Computed values

1. amorphous indium gallium zinc oxide with an atomic ratio of In:Ga:Zn = 3:1:2, O atom (bonded to 3 In and 1 Ga; 2.42 Å from the defect) at an O vacancy holding two H (charge 0; as two H on metals; the missing O was bonded to 1 In and 2 Zn; nearest metals Zn at 2.0 Å, In at 2.0 Å, Zn at 2.3 Å, In at 3.2 Å and Ga at 3.5 Å): HSE06 on r2SCAN geometries (remark: such values missed their lab check; a learned potential made the glass) oxygen-17 quadrupolar coupling C_Q -3.64 MHz
2. amorphous In-Zn-O with In:Zn = 1:1, O atom (bonded to 3 In; 3.02 Å from the defect) at an O vacancy holding one H (charge +1; as H on metal; the missing O was bonded to 1 In and 2 Zn; nearest metals Zn at 1.8 Å, Zn at 1.9 Å, In at 2.4 Å, In at 3.4 Å and Zn at 3.5 Å): LAK on r2SCAN geometries (remark: such values missed their lab check; a learned potential made the glass) oxygen-17 quadrupolar coupling C_Q 5.38 MHz
3. low-density non-crystalline InGaZnO₄ (mass density 5.53 g/cm³), O atom (neighbours Ga at 1.82 Å (which has 4 O), In at 2.13 Å (3 O), In at 2.20 Å (6 O); 2.95 Å from the defect) at an O vacancy with one H 2.7 Å away (charge -1; as H on metal; the missing O was bonded to 2 In and 1 Zn; the metals nearest to the vacant site are Zn at 1.7 Å, In at 1.7 Å, In at 2.3 Å, Zn at 3.2 Å and In at 3.3 Å): r²SCAN (remark: such values missed their lab check; a learned potential made the glass; metals trap two of the electrons, and in HSE06 such forms are almost never as stable as charge +1) oxygen-17 quadrupolar coupling C_Q 5.60 MHz, quadrupole asymmetry parameter η 0.33
4. amorphous In-Ga-O with In:Ga = 1:5, O atom (bonded to 3 Ga; 3.22 Å from the defect) at an O vacancy (charge +2; the missing O was bonded to 3 Ga; nearest metals Ga at 1.6 Å, Ga at 2.4 Å, Ga at 3.1 Å, In at 3.3 Å and Ga at 3.6 Å): HSE06 on r2SCAN geometries (remark: such values missed their lab check; a learned potential made the glass; includes a lasting rearrangement of the glass) oxygen-17 quadrupolar coupling C_Q 5.22 MHz